Calculated properties

## diamond cubic Si (space group Fd-3m), Au on Si's site next to interstitial F, charge +1, spin 1/2, about Cs symmetry, nucleus: F with 1 Si at 1.62 Å, part of the defect, 3.19 Å from the atom with the most spin
DD-PBE0 on HSE06 geometries results
net spin on the atom (in its Voronoi cell): 0.013 electrons

## 4H-SiC (space group P63mc), vacancy of Si, 4H polytype, charge -2, spin 1, on the quasi-cubic site of Si, about Cs symmetry, nucleus: Si with 4 C at 1.82 to 1.90 Å, 3.69 Å from the atom with the most spin, mean of 2 alike
HSE06 results
remark: not fully relaxed
net spin on the atom (in its Voronoi cell): 0.006 electrons
net s spin on the atom (in its PAW sphere): -0.003 electrons
net p spin on the atom (in its PAW sphere): -0.007 electrons
net d spin on the atom (in its PAW sphere): 0.009 electrons